cubic LaS4Y3 in Pm-3m was studied in PET-OMAD-S (machine-learned potential), where its bulk modulus K equals 93 GPa. Within PET-OMAD-S (machine-learned potential), NiAs-type BiPt in P6_3/mmc is found to have a bulk modulus K of 110 GPa. Within LDA, perovskite KZnF3 in Pm-3m is found to have a bulk modulus K of 97 GPa. Measurements on it find a bulk modulus of 79.97 GPa (cubic perovskite, 295 K, adiabatic, from single-crystal elastic constants, ultrasonic pulse). rock-salt CTi was studied in PBEsol, where its bulk modulus K equals 267 GPa. Measurements on it find a bulk modulus of 242 GPa (NaCl structure, from elastic constants).